Simulation summary

| compound | case | functional | remark | result |
|---|---|---|---|---|
| amorphous InGaZnO4 | Ga atom (bonded to 4 O at 1.80 to 1.88 Å), defect-free, quenched sample 8 | HSE06 on r2SCAN geometries | such values missed their lab check; a learned potential made the glass | quadrupole coupling C_Q of ⁷¹Ga -16.3 MHz |
| amorphous indium-gallium oxide (1:1 In:Ga) | Ga atom (bonded to 5 O; to 4 O without the defect; 3.21 Å from the defect) at interstitial H (charge -1; as H on metal; nearest metals Ga at 1.5 Å, In at 1.9 Å, In at 3.1 Å, Ga at 3.2 Å and Ga at 3.2 Å) | LAK on r2SCAN geometries | such values missed their lab check; a learned potential made the glass; usually not the lowest form at this charge; the sign means little, as η is near 1 | quadrupole coupling C_Q of ⁷¹Ga 15.3 MHz |
| amorphous In-Ga-Zn oxide (In:Ga:Zn = 1:3:2) | Ga atom (bonded to 4 O at 1.79 to 1.88 Å), defect-free, quenched sample 3 | r2SCAN meta-GGA | such values missed their lab check; a learned potential made the glass; the sign means little, as η is near 1 | quadrupole coupling C_Q of ⁷¹Ga -16.1 MHz; field-gradient asymmetry η 0.94 |
| amorphous In-Ga-Zn oxide (In:Ga:Zn = 3:2:1) | Ga atom (bonded to 5 O; to 6 O without the defect; 2.37 Å from the defect) at an O vacancy holding one H (charge +1; as H on metal; the missing O was bonded to 2 In and 2 Ga; nearest metals In at 2.0 Å, Ga at 2.3 Å, In at 2.3 Å, Ga at 2.4 Å and In at 2.9 Å) | r2SCAN meta-GGA | such values missed their lab check; a learned potential made the glass | quadrupole coupling C_Q of ⁷¹Ga -9.4 MHz; field-gradient asymmetry η 0.29 |
| amorphous In-Ga-Zn oxide (In:Ga:Zn = 1:4:1) | Ga atom (bonded to 4 O; 3.90 Å from the defect) (the lower in coupling of 2 such) at an O vacancy holding one H (charge -1; as H on metal; the missing O was bonded to 3 Ga; nearest metals Ga at 1.5 Å, Ga at 1.6 Å, Ga at 2.1 Å, Ga at 2.7 Å and Ga at 3.4 Å) | r2SCAN meta-GGA | such values missed their lab check; a learned potential made the glass; metals trap two of the electrons, and in HSE06 such forms are almost never as stable as charge +1 | quadrupole coupling C_Q of ⁷¹Ga 17.1 MHz; field-gradient asymmetry η 0.84 |
| amorphous In-Ga-Zn oxide (In:Ga:Zn = 1:3:6) | Ga atom (bonded to 4 O at 1.83 to 1.90 Å), defect-free, quenched sample 4 | HSE06 on r2SCAN geometries | such values missed their lab check; a learned potential made the glass | quadrupole coupling C_Q of ⁷¹Ga 18.3 MHz |
| a-InGaZnO (In:Ga:Zn = 2:1:2) | Ga atom (neighbours O at 1.85, 1.91, 1.94 and 1.96 Å; H at 1.69 Å; nearest metal Ga at 2.85 Å; 1.69 Å from the defect) at interstitial H (charge -1; as H on metal; nearest metals Ga at 1.7 Å, In at 1.9 Å, In at 3.0 Å, Ga at 3.0 Å and In at 3.2 Å) | r2SCAN meta-GGA | such values missed their lab check; a learned potential made the glass; usually not the lowest form at this charge | quadrupole coupling C_Q of ⁷¹Ga 10.0 MHz; field-gradient asymmetry η 0.09 |
| a-InGaZnO (In:Ga:Zn = 2:2:1) | Ga atom (bonded to 4 O; 2.44 Å from the defect) at interstitial H (charge -1; as a hydroxyl; nearest metals Ga at 2.4 Å, Zn at 2.4 Å, Ga at 2.6 Å, In at 2.8 Å and Zn at 2.9 Å) | r2SCAN meta-GGA | such values missed their lab check; a learned potential made the glass; it may ionize in a larger cell; metals trap two of the electrons, and in HSE06 such forms are almost never as stable as charge +1 | quadrupole coupling C_Q of ⁷¹Ga -11.2 MHz; field-gradient asymmetry η 0.56 |
| glassy Ga2O3 | Ga atom (bonded to 5 O; 2.94 Å from the defect) at an O vacancy holding one H (charge -1; as H on metal; the missing O was bonded to 3 Ga; nearest metals Ga at 1.5 Å, Ga at 1.7 Å, Ga at 2.2 Å, Ga at 2.9 Å and Ga at 3.4 Å) | HSE06 on r2SCAN geometries | such values missed their lab check; a learned potential made the glass; metals trap two of the electrons, and in HSE06 such forms are almost never as stable as charge +1; includes a lasting rearrangement of the glass | quadrupole coupling C_Q of ⁷¹Ga 16.2 MHz |
| a-InGaZnO (In:Ga:Zn = 5:1:6) | Ga atom (bonded to 4 O at 1.79 to 1.89 Å), melt-quench model no. 3, without defects | r2SCAN meta-GGA | such values missed their lab check; a learned potential made the glass | quadrupole coupling C_Q of ⁷¹Ga 31.2 MHz; field-gradient asymmetry η 0.14 |
| amorphous In-Ga oxide (In:Ga = 1:5) | Ga atom (bonded to 4 O; 3.11 Å from the defect) at interstitial H (charge -1; as H on metal; nearest metals Ga at 1.6 Å, Ga at 2.6 Å, Ga at 3.1 Å, Ga at 3.2 Å and Ga at 3.3 Å) | HSE06 on r2SCAN geometries | such values missed their lab check; a learned potential made the glass; usually not the lowest form at this charge | quadrupole coupling C_Q of ⁷¹Ga -10.5 MHz |
| amorphous Ga-Zn oxide (Ga:Zn = 5:1) | Ga atom (bonded to 4 O; to 5 O without the defect; 2.39 Å from the defect) at an O vacancy holding one H (charge +1; as H on metal; the missing O was bonded to 3 Ga; nearest metals Ga at 1.8 Å, Ga at 2.2 Å, Ga at 2.4 Å, Ga at 3.3 Å and Ga at 3.5 Å) | HSE06 on r2SCAN geometries | such values missed their lab check; a learned potential made the glass | quadrupole coupling C_Q of ⁷¹Ga 39.4 MHz |